DFT results

Task: estimate the r2SCAN meta-GGA result for LiFe6PtN2 (space group Immm).
Answer: magnetic moment 1.7 μB per atom

Task: estimate the r2SCAN meta-GGA result for CoTi4S8 (space group C2/m).
Answer: magnetic moment 0.1 μB per atom

Task: estimate the r2SCAN+rVV10 result for 1T-CrSe2.
Answer: magnetic moment 0.8 μB per atom

Task: estimate the r2SCAN meta-GGA result for CsCu2F7 (space group P2/c).
Answer: magnetic moment 0.0 μB per atom

Task: estimate the r2SCAN meta-GGA result for MnRu2 (space group Pnma).
Answer: magnetic moment 0.0 μB per atom

Task: estimate the r2SCAN+U result for KNiO2 (space group C2/m) (remark: the magnetic order is undecided).
Answer: magnetic moment 0.2 μB per atom

Q: What does r2SCAN meta-GGA give for Na2LaSiO4F (space group I4/mcm)?
A: The magnetic moment is 0.0 μB per atom.

Q: What does r2SCAN meta-GGA give for Tm3Al2 (space group P4_2/mnm) (remark: 4f moments left out)?
A: The magnetic moment is 0.0 μB per atom.